{"formula": "a Ga vacancy near the interface of pseudomorphic Al0.5Ga0.5N on GaN(0001)", "case": "1.6 Å into the Al0.5Ga0.5N from interface 1, the Ga face, (0001), of GaN against Al0.5Ga0.5N, at a site bonded to 4 N, Fermi level at the VBM of GaN, against α-Ga", "xc": "HSE", "remark": "one site in one model; the defect moves or rebonds away from this site; a hybrid's energy for a metal is a doubtful reference; not checked against measurements", "ΔEf, charge state +3 [eV]": 5.59, "ΔEf, charge state +2 [eV]": 6.53}
{"formula": "interstitial O near the interface of Al2O3 on 4H-SiC(0001)", "case": "0.5 Å into the amorphous Al2O3 from interface 2, the C face, (000-1), of 4H-SiC against Al2O3, bonded to 3 Al at charge 0, bonded to 4 Al at charge -2, Fermi level at the VBM of 4H-SiC, against O2 molecules", "xc": "HSE", "remark": "one site in one model; includes a wider rearrangement of the stack; the defect moves or rebonds away from this site; not converged with the cell's size; not checked against measurements", "ΔEf, charge state 0 [eV]": -2.22}
{"formula": "F_i point defect near the interface of a-Al2O3 on a-InGaZnO4", "case": "0.2 Å into the amorphous Al2O3 from interface 1, bonded to 2 Al at charge +1, bonded to 3 Al at charge -1, Fermi level at the VBM of amorphous InGaZnO4, against F2 molecules", "xc": "HSE", "remark": "one site in one model; includes a wider rearrangement of the stack; the defect moves or rebonds away from this site; not checked against measurements", "ΔEf, charge state +1 [eV]": -2.39}
{"formula": "CH2OH adsorbed on Rh(111) precovered with 2.5 Me-amd per nm²", "case": "1.57 nm² cell, Me-amd: N,N'-dimethylacetamidinate", "xc": "r²SCAN+rVV10//rev-vdW-DF2", "remark": "the same calculation in rev-vdW-DF2 missed its lab check on clean surfaces; the slab's lower magnetic state isn't used", "formation energy referenced to gas-phase CH4, H2O and H2 [eV]": 0.87}
{"formula": "Ga_i point defect near the interface of a-Al2O3 on a-InGaZn4O7", "case": "0.2 Å into the amorphous Al2O3 from interface 1, bonded to 4 O at charge +3, bonded to 3 O + 2 Zn at charge +1, Fermi level at the VBM of amorphous InGaZn4O7, against α-Ga", "xc": "HISS", "remark": "one site in one model; includes a wider rearrangement of the stack; the defect moves or rebonds away from this site; not converged with the cell's size; its depth differs with its charge; a hybrid's energy for a metal is a doubtful reference; not checked against measurements", "ΔEf, charge state +3 [eV]": -8.15}
{"formula": "Ir(100) with adsorbed CH3CH2CHC", "xc": "rev-vdW-DF2", "remark": "this method missed its lab check", "formation energy with CH4(g) and H2(g) as reference states [eV]": 2.24}
{"formula": "N dopant at the O site of amorphous Ga-Zn-O with cation ratio Ga:Zn = 1:1", "case": "at an O site originally bonded to Ga at 1.85 Å, Ga at 1.89 Å, Zn at 1.97 Å, Fermi level at the conduction band minimum, against ½N2 and ½O2", "xc": "HSE06 (relaxed in HSE06)", "remark": "a learned potential made the glass; not checked against measurements, and a related check on crystals missed; one site in one model", "ΔEf (charge +1) [eV]": 6.36, "ΔEf (charge 0) [eV]": 4.65}
{"formula": "H_i close to the Ge(001)–SiO2 boundary", "case": "1.0 Å into the amorphous SiO2 from interface 2, bonded to 1 O at charge +1, bonded to 1 Ge at charge -1, Fermi level at the VBM of Ge, against H2 molecules", "xc": "HSE", "remark": "one site in one model; the H stays a proton, with its electrons on the stack's own atoms; not checked against measurements", "ΔEf, charge state 0 [eV]": 1.09}
{"formula": "SiBrI adsorbate on a Mo/Si-terminated (110) slab of tetragonal MoSi2", "xc": "optB88-vdW//rev-vdW-DF2", "remark": "the same calculation in rev-vdW-DF2 missed its lab check; some starts fell apart, so it may be short-lived", "ΔEf [HBr(g)/SiH4(g)/HI(g)/H2(g) reference] [eV]": -3.38}
{"formula": "SiH3* on Si-terminated TaSi2(10-12) precovered with 11.8 Si*/nm²", "case": "1.53 nm² cell", "xc": "RPBE//rev-vdW-DF2", "remark": "the same calculation in rev-vdW-DF2 missed its lab check on clean surfaces", "formation energy with SiH4(g) and H2(g) as reference states [eV]": -0.53, "weakening of adsorption relative to the clean surface (positive if weaker) [eV]": -0.16}
{"formula": "H_i close to the Si(001)–Al2O3 boundary", "case": "0.2 Å into the amorphous Al2O3 from interface 1, the upper (001) face of Si against Al2O3, bonded to 1 O at charge +1, bonded to 1 Si at charge -1, Fermi level at the VBM of Si, against H2 molecules", "xc": "HISS", "remark": "one site in one model; not checked against measurements", "ΔEf, charge state -1 [eV]": 1.43}
{"formula": "O vacancy near the Al2O3/In-terminated InAs(001) interface", "case": "3.2 Å into the amorphous Al2O3 from interface 2, the lower cation-terminated (001) face of InAs against Al2O3, at a site bonded to 3 Al, Fermi level at the VBM of InAs, against O2 molecules", "xc": "r²SCAN", "remark": "one site in one model; not checked against measurements", "ΔEf, charge state +1 [eV]": 5.90}
{"formula": "Ga on As's site near the interface of Al2O3 on As-terminated GaAs(001)", "case": "6.5 Å into the GaAs from interface 2, the lower As-terminated (001) face of GaAs against Al2O3, at a site bonded to 4 Ga, Fermi level at the VBM of GaAs, against α-Ga and grey As", "xc": "HISS", "remark": "one site in one model; not converged with the cell's size; a hybrid's energy for a metal is a doubtful reference; not checked against measurements", "ΔEf, charge state +1 [eV]": 2.60, "ΔEf, charge state 0 [eV]": 2.68}
{"formula": "O atom adsorbed on Ru(0001) at a C2H5 precoverage of 4.9 nm⁻²", "case": "1.02 nm² cell", "xc": "r²SCAN+rVV10//rev-vdW-DF2", "remark": "the same calculation in rev-vdW-DF2 missed its lab check on clean surfaces; the layer has a lower arrangement that the search missed; the search may have missed a lower arrangement of the layer", "formation energy with H2O(g) and H2(g) as reference states [eV]": -0.78, "weakening of adsorption relative to the clean surface (positive if weaker) [eV]": -0.06}
{"formula": "cyclo[C(CH3)N(CH3)SiH2N(CH3)] adsorbed on Ni/Si-terminated NiSi(010) (axes b < a < c)", "xc": "r²SCAN+rVV10//rev-vdW-DF2", "remark": "the same calculation in rev-vdW-DF2 missed its lab check", "ΔEf [CH4(g)/NH3(g)/SiH4(g)/H2(g) reference] [eV]": 2.06}
{"formula": "O interstitial in amorphous In2O3", "case": "at a site where it rests at charge 0 as a peroxide ion, with O bonded to In at 2.15 Å, In at 2.40 Å, and O bonded to In at 2.20 Å, In at 2.23 Å, In at 2.26 Å, Fermi level at the conduction band minimum, against ½O2", "xc": "HSE", "remark": "a learned potential made the glass; not checked against measurements, and a related check on crystals missed; one site in one model", "ΔEf (charge -2) [eV]": -0.01}
{"formula": "surface-bound AlH(CH3)2Cl on aluminum-terminated NiAl(100)", "xc": "r²SCAN+rVV10//rev-vdW-DF2", "remark": "the same calculation in rev-vdW-DF2 missed its lab check; a bond is so stretched that an adsorbate may be little more than its pieces; some starts fell apart, so it may be short-lived", "formation energy referenced to solid Al and gas-phase CH4, HCl and H2 [eV]": -2.40}
{"formula": "V_O in a-In-Sn-Zn-O (In:Sn:Zn = 1:1:1)", "case": "mean over sites, Fermi level at the conduction band minimum, against ½O2", "xc": "HSE06 (relaxed in HSE06)", "remark": "a learned potential made the glass; not checked against measurements", "ΔEf (charge +2) [eV]": 2.51}
{"formula": "Cl interstitial defect in a low-density amorphous InGaZnO4 network (5.24 g cm⁻³)", "case": "at a site where it rests at charge -1 as a chloride ion, with Cl bonded to Zn at 2.39 Å, In at 2.79 Å, Fermi level at the conduction band minimum, against ½Cl2", "xc": "HISS", "remark": "a learned potential made the glass; not checked against measurements; one site in one model", "ΔEf (charge -1) [eV]": -1.87}
{"formula": "Ta(N(CH3)2) adsorbed on Al-terminated Al3Ta(110) precovered with 17.2 Al per nm²", "case": "1.4 nm² cell", "xc": "optB88-vdW//rev-vdW-DF2", "remark": "the same calculation in rev-vdW-DF2 missed its lab check on clean surfaces; the surface itself rearranges; an adsorbed state may be short-lived", "formation energy referenced to solid Ta and gas-phase CH4, NH3 and H2 [eV]": 1.91, "weakening of adsorption relative to the clean surface (positive if weaker) [eV]": -0.41}
{"formula": "silicon vacancy near the interface of pseudomorphic silicon on Si0.75Ge0.25(001)", "case": "2.0 Å into the Si from interface 1, at a site bonded to 4 Si, Fermi level at the VBM of Si0.75Ge0.25, against Si", "xc": "HISS", "remark": "one site in one model; a nearby site is lower; a lower state of another sort isn't counted; not checked against measurements", "ΔEf, charge state +2 [eV]": 4.64, "ΔEf, charge state +1 [eV]": 4.53, "ΔEf, charge state 0 [eV]": 4.76, "ΔEf, charge state -1 [eV]": 5.41}
{"formula": "Si in place of C close to the boundary between the SiO2 film and the 4H-SiC(1-100) substrate", "case": "1.0 Å into the 4H-SiC from interface 2, at a site bonded to 4 Si, Fermi level at the VBM of 4H-SiC, against Si and graphite", "xc": "r²SCAN", "remark": "one site in one model; not checked against measurements", "ΔEf, charge state +1 [eV]": 3.75, "ΔEf, charge state 0 [eV]": 3.94}
{"formula": "Si vacancy near the interface of pseudomorphic Ge on Si(001)", "case": "7.5 Å into the Si from interface 1, at a site bonded to 4 Si, Fermi level at the VBM of Ge, against Si", "xc": "HISS", "remark": "one site in one model; not checked against measurements", "ΔEf, charge state 0 [eV]": 4.85, "ΔEf, charge state -1 [eV]": 4.73, "ΔEf, charge state -2 [eV]": 4.90}
{"formula": "O vacancy near the interface of SiO2 on Si3N4 (model 2)", "case": "1.3 Å into the amorphous SiO2 from interface 1, at a site bonded to 2 Si, Fermi level at the VBM of amorphous Si3N4, against O2 molecules", "xc": "HISS", "remark": "one site in one model; includes a wider rearrangement of the stack; not checked against measurements", "ΔEf, charge state -1 [eV]": 10.25, "ΔEf, charge state -2 [eV]": 14.73}